Simulation summary

At the r2SCAN+rVV10 level, the reaction Al-O-H* + GaMe3 → Al-O-GaMe2* + CH4 (next cycle's ligand exchange; following O-H* + AlMe3 → O-AlMe2* + CH4 and then O-AlMe2* + H2O → O-AlMe(OH)* + CH4 and then O-AlMe(OH)* + H2O → O-Al(OH)2* + CH4; the grafted Al is bonded to one O and one OH of the surface) on α-cristobalite SiO2(101) with a single-silanol density of 4.9 nm⁻² (periodic cell with a 1.63 nm² cross section) (remark: not checked against measurements; the reference surface relaxed to a lower form; the starting fragment isn't quite the equation's) shows an adsorption energy before reaction (negative if bound) of -1.12 eV, a reaction energy (from the separated reactants to the separated products) of -2.02 eV, a reaction energy (from the separated reactants to the adsorbed products, before desorption) of -2.23 eV and a desorption energy of the gaseous product of 0.21 eV.